Computed values

single Ni adatom at an A step (with a square microfacet) of Pt(111) by r2SCAN+rVV10 (remark: the slab's magnetism may be an artefact) -> adatom energy at the step bottom relative to the terrace -0.881 eV